Compound & Space group & Method & Result \\
\hline
LiMgSc₂Pt₂ & P-1, no. 2 & vdW-DF3-opt2 & V/N 18 Å^3/atom \\
Pt4SO3 & I-42m & AM05 & density of electronic states g(E) within roughly 0.4 eV on either side of the Fermi level 0.255 states/eV per atom \\